Calculated properties

* AlRh in I41/amd, on the lattice of AlCu: DFT-r2SCAN basal-plane ρλ 8.993 10⁻¹⁶ Ω m²
* MgCd2Ir2Ag in I4mm: DFT-PBEsol bulk modulus K 138 GPa
* Ga4Bi3Sb (gallium bismuth antimonide) in P-43m, cubic: DFT-HSE06 density of states within about 0.4 eV of the Fermi energy 0.040 states/eV per atom
* Be2Zn2SeS3 in C2, monoclinic: DFT-PBEsol bulk modulus K 83 GPa
* ZrVGe (zirconium vanadium germanide) in P4/nmm, tetragonal: HSE12 calculated energy gap 0.00 eV
* Ba2Zn2AsSbF2 in P4mm, tetragonal, -1% uniaxial deformation along [100]: PET-MAD-S 1.6 (machine-learned potential) (remark: without LO-TO splitting) highest phonon wavenumber at q = 0 (without LO–TO splitting) 258 cm^-1
* Rh-Cu compound RhCu in P4mm, tetragonal: BLYP density of states within about 0.2 eV of the Fermi energy 1.329 states/eV per atom
* monoclinic Cu2SiS3, ε = +3.6% along [001], all other strain components zero: DFT-PBEsol (remark: doubtful) total (electronic + ionic) dielectric constant 12.1